DFT results

compound; symmetry; system; theory; heat of formation [eV/atom]
Ti6Nb3Fe2Co; Cmmm; -; DFT (PBEsol); -0.19
Ti2TeSe6; C2/m; freestanding sheet, 1 ML; r2SCAN+D3(BJ); -0.75